{"formula": "oxygen vacancy near the interface between Al₂O₃ and As-terminated GaAs(001)", "case": "1.8 Å into the amorphous Al2O3 from interface 1, the upper As-terminated (001) face of GaAs against Al2O3", "xc": "HSE06", "remark": "one site in one model; shallow levels aren't counted", "stable charge across the gap of GaAs [e]": 0.00}